First-principles data

uncovered GaN(10-10) surface, reaction MeOH → OMe* + H* (dissociative adsorption), 0.99 nm² supercell
functional: r2SCAN+rVV10
length of the newly formed H-N bond in the product: 1.03 Å
length of the newly formed O-Ga bond in the product: 1.84 Å